At the PET-OMat-S (machine-learned potential) level, rocksalt ErP (+1.2% biaxial strain in the (110) plane) (remark: not the ground state) shows an atomic volume of 22.5 A^3/atom.
At the r²SCAN+D3(BJ) level, GaAlSe$_3$ (Cmc2$_1$, orthorhombic) (+2.4% biaxial strain in the (010) plane) shows a hole eff. mass (directional harmonic avg.) of 0.521 m₀, a strain energy per atom of 11.90 meV/atom and a mean in-plane stress (negative in compression) of 3.441 GPa.
According to CHGNet 0.3.0 (machine-learned potential), CoPtNi3Al5 (I4mm) (+3% biaxial strain in the (001) plane) has a strain energy per atom of 9.271 meV/atom and a mean in-plane stress (negative in compression) of 3.991 GPa.
At the r2SCAN level, SrMg$_2$La (Fm$\bar{3}$m, cubic) shows a stiffness matrix element C44 of 27.22 GPa, a Poisson's ratio ν$_H$ in the Hill approximation of 0.238, an aggregate compressional wave velocity V$_P$ of 3.846 km/s, a S-wave velocity of the polycrystalline material of 2.256 km/s and a Debye temperature derived from elastic moduli of 229.9 K.
At the HSE06 level, Sc$_3$Cu$_4$ (I4/mmm, tetragonal) (-0.8% biaxial strain in the (001) plane) shows a magnetic moment per atom of 0.15 μ_B/atom.
At the r2SCAN level, Pt$_7$In$_3$ (C2/m, monoclinic) shows an atomic volume of 16.6 A^3/atom.
At the HSE06 level, NiOF$_3$ (C2/m, monoclinic) shows a calculated bandgap energy of 0.36 eV.
According to BEEF-vdW, Pt$_3$CuSi$_6$ (R$\bar{3}$m, rhombohedral) has a formation energy from the elements of -0.26 eV per atom.
At the HSE06 level, Sr$_2$TiSnO$_6$ (Pmm2, orthorhombic) shows a ρ of 5.745 g/cm³, an average nearest-neighbor distance of 2.088 Å, an a of 3.981 Å, a b lattice parameter of 7.919 Å, a c of 4.014 Å and an average Sr-site bond length (12 nearest neighbors) of 2.819 Å.
According to r²SCAN+D3(BJ), C$_5$H$_8$NO$_3$PS (P2$_1$/c, monoclinic) (at 3 GPa) (remark: doubtful) has an electron band mass of 6.16 m₀.
At the PBEsol level, Ca$_3$Ga$_2$O$_6$ (I4/mmm, tetragonal) (+2% uniaxial strain along [100]) shows an atomic volume of 12.2 A^3/atom.
At the PET-OMat-S (machine-learned potential) level, Hg3S2Se (P63mc) shows an atomic volume of 28.3 A^3/atom.